Calculated properties

(101) surface of α-cristobalite SiO$_{2}$ with 4.9 Q³ silanols/nm², band of the C-H stretch of CH bonded to two C (5 modes per cell) at the reacting site after the step O-H* + SiPh(OMe)3 → O-SiPh(OMe)2* + MeOH, lateral cell size 1.6 nm²; r²SCAN+rVV10 (remark: such values missed their lab check in r2SCAN+rVV10; the product may have lower forms); intensity-weighted band centre (harmonic) 3162 cm^-1; ν$_{anh}$ (Morse estimate) 3036 cm^-1; harmonic frequency ω of the deuterated analog (D for H) 2338 cm^-1
Si(001)-2×1 surface without adsorbates, band of the Sn-H stretch of SnH3 bonded to Si (the lower in wavenumber of 2 such; one mode per cell) at the reacting site after the step SnH4(g) → SnH3* + H* (at the two atoms of one dimer (bare Si and bare Si)), lateral cell size 2.4 nm²; r²SCAN+rVV10 (remark: the product may have lower forms); harmonic normal-mode frequency 1858 cm^-1; ν$_{anh}$ (Morse estimate) 1789 cm^-1; harmonic frequency ω of the deuterated analog (D for H) 1319 cm^-1
(0001) face of beta-Si$_{3}$N$_{4}$ carrying 6.0 NH$_{2}$ sites and 6.0 NH sites per nm², gain peak (mostly the symmetric C-H stretch of CH3 bonded to Si) in the infrared difference spectrum (after less before, reacting groups only, field normal to the surface, 20 cm-1 line width) of the step N-H* + SiMe3Cl → N-SiMe3* + HCl, lateral cell size 1.5 nm²; r²SCAN+rVV10 (remark: such values missed their lab check in r2SCAN+rVV10; the product may have lower forms); harmonic normal-mode frequency 3004 cm^-1
OH-terminated α-Al$_{2}$O$_{3}$(0001) with 15.3 bridging OH nm⁻², band of the O-H stretch of hydrogen-bonded OH bonded to two Al (the higher in wavenumber of 2 such; 2 modes per cell) at the reacting site after the step O-H* + O-MoF5* → (O)2MoF4* + HF (earlier: MoF6 binds at O-H and loses F as HF), lateral cell size 1.4 nm²; rev-vdW-DF2 (remark: such values missed their lab check in r2SCAN+rVV10; the product may have lower forms); intensity-weighted band centre (harmonic) 3506 cm^-1
HfO2 in Pca21, interstitial H next to interstitial O, charge +1, at a 3-fold site of O, C1 symmetry, local vibrational mode: the 2nd highest of 4, mainly a stretch of O-O; RPBE at r²SCAN's lattice (remark: its lab check passed, but had no case like this; the structure may be metastable in r2SCAN); mode frequency (harmonic) 937 cm^-1
m-ZrO$_{2}$, silicon substituting for zirconium, charge 0, C1 symmetry, local vibrational mode: the highest of 3, mainly a stretch of O-Si; HSE06 at r²SCAN's lattice (remark: its lab check passed, but had no case like this; the structure may be metastable in r2SCAN); mode frequency (harmonic) 919 cm^-1
amorphous InGaZnO$_{4}$ surface carrying 6.9 × 10¹⁴ OH/cm², band of the bend of OH bonded to two Zn (the 2nd highest in wavenumber of 3 such; one mode per cell), lateral cell size 1.2 nm²; rev-vdW-DF2 (remark: such values missed their lab check in r2SCAN+rVV10; one small patch, and a learned potential made the glass); harmonic normal-mode frequency 713 cm^-1
AlN(10$\bar{1}$0) with all Al on-top sites singly occupied by NH$_{2}$ and all N on-top sites by H, band of the antisymmetric N-H stretch of weakly hydrogen-bonded NH2 bonded to Al (one mode per cell) at the reacting site after the step N-H* + Hf(NMe2)4 → N-Hf(NMe2)3* + HNMe2, lateral cell size 0.9 nm²; DFT (PBEsol) (remark: the product may have lower forms); harmonic normal-mode frequency 3453 cm^-1
gaseous SCl3⁻, singlet, anion of: sulfur trichloride; ωB97X-D3(BJ); harmonic wavenumber of normal mode 1 of 6 in order of increasing frequency 143 cm^-1; harmonic wavenumber of normal mode 2 of 6 in order of increasing frequency 173 cm^-1; harmonic wavenumber of normal mode 3 of 6 in order of increasing frequency 184 cm^-1; harmonic wavenumber of normal mode 4 of 6 in order of increasing frequency 231 cm^-1; harmonic wavenumber of normal mode 5 of 6 in order of increasing frequency 259 cm^-1; harmonic wavenumber of normal mode 6 of 6 in order of increasing frequency 533 cm^-1
monoclinic Ga$_{2}$O$_{3}$, carbon substituting for oxygen complexed with tin substituting for gallium, charge +1, at a 3-fold site of O and a 6-fold site of Ga, Cs symmetry, local vibrational mode: the only one, mainly a stretch of Sn-C; PBEsol at r²SCAN's lattice (remark: its lab check passed, but had no case like this; may lie within the host's longitudinal optical band); mode frequency (harmonic) 815 cm^-1